Within DD-PBE0 on HSE06 geometries, a C vacancy in 3C-carborundum (3C polytype, charge +1, spin 1/2, about Cs symmetry, nucleus: C with 4 Si at 1.86 to 1.89 Å, 1.86 Å from the atom with the most spin, mean of 4 alike) is found to have an isotropic ¹³C hyperfine coupling a of 16.0 MHz, an axial ¹³C hyperfine coupling b (A∥ = a + 2b) of 3.09 MHz and a net spin on the atom (in its Voronoi cell) of 0.031 electrons.
A C vacancy adjacent to substitutional N in carbon [Fd-3m, #227] (charge -1, spin 1, about C3v symmetry, nucleus: C with 4 C at 1.53 to 1.55 Å, 2.44 Å from the atom with the most spin, mean of 3 alike) was studied in r²SCAN on HSE06 geometries (remark: in a test radical the isotropic part was over 25% off the all-electron value), where its isotropic ¹³C hyperfine coupling a equals 15.0 MHz and its axial ¹³C hyperfine coupling b (A∥ = a + 2b) equals 1.86 MHz.